crystal  case  functional  on-site force constant of Si (in any direction) [eV/Å²]
zincblende aluminum antimonide  Si_i center, charge +2  GGA-PBEsol  2.8